DFT results

r2SCAN+rVV10 predicts that TiS2 in P-3m1 (-1.2% biaxial strain in the (0001) plane) has a minimum optical phonon frequency ω_min at the Γ point (imaginary modes negative) of 157.2 1/cm.

MACE-MPA-0 (machine-learned potential) predicts that Hf3NiSi4 in Pm has a minimum optical phonon frequency ω_min at the Γ point (imaginary modes negative) of 86.06 1/cm.

r²SCAN predicts that Ruddlesden-Popper Sr2TiO4 in I4/mmm (+1.5% biaxial strain in the (100) plane) (remark: doubtful) has a minimum optical phonon frequency ω_min at the Γ point (imaginary modes negative) of 54.49 1/cm.

PET-MAD-S 1.6 (machine-learned potential) predicts that CsKAgSbCl6 in P4/nmm has a minimum optical phonon frequency ω_min at the Γ point (imaginary modes negative) of -40.68 1/cm.

WC predicts that a two-dimensional (2D) nanosheet of BrINi (on the lattice of NiClI) has a minimum optical phonon frequency ω_min at the Γ point (imaginary modes negative) of 91.87 1/cm.

GGA-PBE predicts that orthorhombic FeNiPdPt in Pmmm has a minimum optical phonon frequency ω_min at the Γ point (imaginary modes negative) of 111.5 1/cm.

r²SCAN predicts that δ′-NNb (+3% biaxial strain in the (0001) plane) has a minimum optical phonon frequency ω_min at the Γ point (imaginary modes negative) of 144.0 1/cm.

DFT-LDA gives rhombohedral AsGaInP in R3m a minimum optical phonon frequency ω_min at the Γ point (imaginary modes negative) of 54.69 1/cm.